Computed values

- low-density amorphous InGaZnO4 (4.75 g/cm³), O atom (bonded to 1 In, 1 Ga and 1 Zn; 3.67 Å from the defect) at interstitial H (charge -1; as H on metal; nearest metals Ga at 1.5 Å, Ga at 3.6 Å, Ga at 3.6 Å and Zn at 3.9 Å): r²SCAN (remark: not checked against measurements; a learned potential made the glass; usually not the lowest form at this charge; without the cell's charged background, about 0.2 eV higher per unit of positive charge; with the core hole its sign may differ) initial-state ΔBE(O 1s) vs. the O mean in the defect-free film -0.32 eV, ΔE_B(O 1s, initial state) with respect to the same site in the defect-free cell -0.03 eV